DFT results

Q: What does hybrid DFT (HSE06) give for an N vacancy near the interface of Al2O3 on Al0.25Ga0.75N(0001) (0.9 Å into the Al0.25Ga0.75N from interface 2, the N face, (000-1), of Al0.25Ga0.75N against Al2O3, at a site bonded to 1 Al + 3 Ga) (remark: one site in one model; a metastable level; this method missed its lab check)?
A: The vertical transition level relative to the valence band maximum of Al0.25Ga0.75N, q = +2 → +1 is 2.09 eV, the reorganization energy in the final charge state, q = +2 → +1 is 1.09 eV, the vertical transition level relative to the valence band maximum of Al0.25Ga0.75N, q = +1 → +2 is -0.03 eV, the reorganization energy in the final charge state, q = +1 → +2 is 1.03 eV and the offset ΔQ of the potential energy minima in the configuration coordinate diagram, +2/+1 is 3.7 amu^½ Å.